Calculated properties

YAlTe3 (No. 40); evGW0; calculated E_gap 2.41 eV